First-principles data

DFT-r2SCAN gives a two-dimensional structure of vanadium(IV) sulfide a lowest optical phonon at the zone centre (negative if imaginary) of 206.7 cm⁻¹.

DFT-PBE gives TiPtSi (F-43m) (biaxially strained by -2.4% in the (001) plane) a lowest optical phonon at the zone centre (negative if imaginary) of 253.8 cm⁻¹, a mean electronic relative permittivity of 18.29 and a long-wavelength refractive index (mean over directions) of 4.277.

DFT-PBE predicts that ordered Cd0.5Zn0.5S0.5Se0.5 (P3m1) (biaxially strained by -2.4% in the (0001) plane) has a lowest optical phonon at the zone centre (negative if imaginary) of 45.76 cm⁻¹.

DFT-PBEsol gives FeCoNi2 (Fm-3m) a lowest optical phonon at the zone centre (negative if imaginary) of 154.2 cm⁻¹.

DFT-PBE gives CuAu-ordered AlGaAs2 (P-4m2) a lowest optical phonon at the zone centre (negative if imaginary) of 85.94 cm⁻¹.

WC gives ordered Hg0.5Zn0.5Se (P3m1) a lowest optical phonon at the zone centre (negative if imaginary) of 29.64 cm⁻¹.

DFT-PBE gives wurtzite cadmium(II) sulfide (P63mc) (biaxially strained by +0.75% in the (0001) plane) a lowest optical phonon at the zone centre (negative if imaginary) of 43.87 cm⁻¹.

rev-vdW-DF2 gives alpha-germanium(II) sulfide (biaxially strained by +1.2% in the (100) plane) a lowest optical phonon at the zone centre (negative if imaginary) of 45.79 cm⁻¹.

WC gives a sheet of CdI2 a lowest optical phonon at the zone centre (negative if imaginary) of 56.41 cm⁻¹.

DFT-r2SCAN predicts that dhcp cobalt metal has a lowest optical phonon at the zone centre (negative if imaginary) of 104.2 cm⁻¹.

DFT-PBE predicts that ZrTaC2 (P4/mmm) has a lowest optical phonon at the zone centre (negative if imaginary) of 191.7 cm⁻¹.

DFT-PBEsol predicts that CuZnO2 (P3m1) has a lowest optical phonon at the zone centre (negative if imaginary) of 81.28 cm⁻¹.